Simulation summary

We ran PBEsol on InAl2Ga2P3As2 [Cm] (remark: doubtful) and found that its CBM effective mass is 0.11 m0.

When a 2D sheet of BiSbSeTe2 [R3m] (1 layer) is calculated with rev-vdW-DF2, the CBM effective mass is 0.10 m0.

When TiSnPtS6 [R3] is calculated with rVV10, the CBM effective mass is 1.19 m0.

When Cu4Cd2HfSnS8 [Amm2] is calculated with vdW-DF, the CBM effective mass is 0.20 m0.

When AuPS2 [Pm] is calculated with r²SCAN+D3(BJ), the CBM effective mass is 0.35 m0.

When Mg3ZnGe2Si2O12 [P1] is calculated with vdW-DF-C09, the CBM effective mass is 0.39 m0.

When Ca6SeTe5 [C2/m] is calculated with GLLB-SC (remark: doubtful), the CBM effective mass is 0.37 m0.

We ran PBEsol on Ge4Sn2SeTe5 [Cm] (remark: doubtful: the gap is so narrow that the bands may be inverted) and found that its CBM effective mass is 0.15 m0.

We ran mTASK on CaAl2Se4 [I422] and found that its CBM effective mass is 0.45 m0.

When MnGa2O4 [Fd-3m] is calculated with PBEsol (remark: not the ground state), the CBM effective mass is 0.17 m0.

When a 2D sheet of Hf3SnS8 [P2/m] (1 layer) is calculated with r²SCAN+D3(BJ), the CBM effective mass is 0.34 m0.

When a 2D sheet of InGa5Se2S4 [Cm] (1 layer) is calculated with HSE12, the CBM effective mass is 0.21 m0.

We ran TASK on Al3AsSb2 [I-4m2] and found that its CBM effective mass is 0.27 m0.

When a 2D sheet of Te2As2S [R-3m] (1 layer) is calculated with HSE12s, the CBM effective mass is 0.10 m0.

When Al4PAsSb2 [Cm] is calculated with r2SCAN, the CBM effective mass is 0.34 m0.

We ran r2SCAN on SrMg5Se5S [Cm] and found that its CBM effective mass is 0.40 m0.

We ran EV93 on Na3AgAl2B2S8 [C2] and found that its CBM effective mass is 0.35 m0.

When In3Ga3Al2P2As6 [C2] is calculated with r2SCAN, the CBM effective mass is 0.08 m0.

When Bi3InSe6 [Cmc21] is calculated with PBEsol+D3(BJ), the CBM effective mass is 0.15 m0.

When SnGeS2Se2 [P21/m] is calculated with r2SCAN (remark: doubtful), the CBM effective mass is 0.38 m0.

We ran r2SCAN on Li2TlI2Cl [I-42m] and found that its CBM effective mass is 0.48 m0.

We ran r2SCAN on NaHCl2 [Pnnm] and found that its CBM effective mass is 0.42 m0.

When ordered Zn0.5Cd0.5S [Pm] is calculated with r2SCAN, the CBM effective mass is 0.17 m0.

When SnZnTe2 [P63mc] is calculated with r²SCAN+D3(BJ), the CBM effective mass is 0.29 m0.